formula & space group & method & vibrational free energy at 50 K [meV per atom] & vibrational free energy at 100 K [meV per atom] & vibrational free energy at 200 K [meV per atom] & vibrational free energy at 298 K [meV per atom] & vibrational free energy at 600 K [meV per atom] & vibrational free energy at 1000 K [meV per atom] \\
\hline
ordered Mg$_2$Sn$_{0.5}$Ge$_{0.5}$ & #166 & DFT-r2SCAN & 33 & 30 & 13 & -15 & -143 & -371 \\